First-principles data

Formula & Case & Method & Remark & Result \\
\hline
P42/mnm MgTa2O6(101) on Cmcm DyCl3(010) & - & r2SCAN+rVV10 with HSE06 band edges & 4f levels left out & valence band lineup (film measured from the substrate) 0.93 eV; conduction band lineup (film measured from the substrate) 0.59 eV \\
cubic Ba3SnO(100) on tetragonal ZnSnAs2(100) & - & r2SCAN+rVV10 & this method failed a lab check: work of separation & interfacial work of separation 1.44 J/m² \\
Au3Cu/3C-SiC(001) metal-semiconductor junction & - & DFT (r2SCAN) & - & areal energy density of the interface 0.96 J/m² \\
CoSi2(001)/Si(001) interface, sevenfold-coordinated structure, with Ti substituted for Co & areal density 1.69 × 10¹⁴ cm⁻² & DFT (r2SCAN) & another sort of site lies lower; a lone dopant may differ; an idealized interface; this method failed its lab check & Schottky barrier height for electrons 0.34 eV; p-type SBH 0.43 eV \\
amorphous Ga2Ti2O7 on monolayer MoSe2 & - & dielectric-dependent PBE0 & a learned potential made the glass; this method failed its lab check & theoretical gate dielectric bandgap 5.362 eV \\
AuSn/ZnO(0001) metal-semiconductor junction & - & r2SCAN with HSE06 band edges & this method failed its lab check & n-SBH -0.09 eV; p-SBH 2.59 eV \\
La5Si3/Si(001) metal-semiconductor junction, with segregated Be & - & r2SCAN with HSE06 band edges & this method failed its lab check & n-SBH 0.36 eV; p-SBH 0.76 eV \\
tetragonal SrMoO4(001)/tetragonal Si3Ge(110) [diamond structure (100)] & - & r2SCAN+rVV10 with HSE06 band edges & - & valence band lineup (film measured from the substrate) -4.46 eV; conduction band lineup (film measured from the substrate) -0.10 eV \\
VPt2/AlGaN2(0001) metal-semiconductor junction & - & DFT (r2SCAN) & - & areal energy density of the interface 1.80 J/m² \\
rhombohedral LiCoO2(0001) on tetragonal RbAgO(101) & - & r2SCAN+rVV10 & - & interfacial work of separation 0.90 J/m²; shortest interatomic distance across the interface 1.92 Å; dipole-induced potential shift at the interface 1.02 eV \\
crystalline NbZrN2/amorphous Al2O3, with 7 interfacial O atoms per nm² & - & DFT (r2SCAN) & a learned potential made the glass & vacuum WF of the gate electrode with the dielectric removed 5.333 eV \\
P-1 HfZrO4(001) [baddeleyite (001)] on R-3m BaTiF6(10-10) & - & r2SCAN+rVV10 with HSE06 band edges & - & valence band lineup (film measured from the substrate) 2.44 eV; conduction band lineup (film measured from the substrate) 1.17 eV \\
ZrIr2/diamond(110) metal-semiconductor junction & - & r2SCAN with HSE06 band edges & this method failed its lab check & n-SBH 4.18 eV; p-SBH 1.11 eV \\
amorphous In0.6Zn0.4O1.3/GaN stack & - & r2SCAN with hybrid band edges & a learned potential made the glass; this method failed a lab check: barrier for electrons & conduction-band offset ΔE_c (insulator relative to the semiconductor) -1.506 eV \\
Fm-3m Ag(110) on Fm-3m ZrO2(110) & - & r2SCAN+rVV10 with HSE06 band edges & this method failed a lab check: a barrier's change between two metals on one substrate & n-SBH 1.70 eV; p-SBH 3.30 eV \\
Pnma TiSi(210) on Pna21 BeSiN2(010) & - & r2SCAN+rVV10 & - & shortest interatomic distance across the interface 2.02 Å; dipole-induced potential shift at the interface -0.08 eV \\
HfNi/amorphous SiO2 & - & DFT (r2SCAN) & a learned potential made the glass & gate electrode EWF 3.758 eV; vacuum WF of the gate electrode with the dielectric removed 3.691 eV \\
AlAs0.875Sb0.125/GaAs heterostructure, pseudomorphic on AlAs0.875Sb0.125(001) & - & HSE06 with spin–orbit coupling & - & conduction band lineup (second layer measured from the first layer) -0.229 eV; valence band lineup (first layer measured from the second layer) -0.404 eV; theoretical band gap of the first layer 1.745 eV; theoretical band gap of the second layer 1.112 eV \\
hexagonal Ti2GaN(0001) on cubic Li2S(111) & - & r2SCAN+rVV10 & this method failed a lab check: work of separation & interfacial work of separation 1.02 J/m² \\
NbGe2/AlGaAs2(001) metal-semiconductor junction & - & r2SCAN with HSE06 band edges & this method failed a lab check: a barrier's change between two contacts on one III–V crystal; this method failed a lab check: a barrier's change between two nitrides or other such compounds on Si or Ge & n-SBH 1.07 eV; p-SBH 0.67 eV \\
α-FeSi2/InP(001) metal-semiconductor junction & - & DFT (r2SCAN) & - & areal energy density of the interface 1.74 J/m² \\
tetragonal Pa(110) on monoclinic Ga2O3(100) & - & r2SCAN+rVV10 & - & shortest interatomic distance across the interface 2.43 Å; dipole-induced potential shift at the interface -0.25 eV \\
cubic GeTe(110)/rhombohedral Ba3W2O9(01-12) & - & r2SCAN+rVV10 with HSE06 band edges & - & valence band lineup (film measured from the substrate) 3.63 eV; conduction band lineup (film measured from the substrate) -1.01 eV \\
tetragonal ZnSnAs2(110)/tetragonal ZnGeAs2(110) & - & r2SCAN+rVV10 with HSE06 band edges & not checked against measurements & valence band lineup (film measured from the substrate) 0.01 eV; conduction band lineup (film measured from the substrate) -0.37 eV \\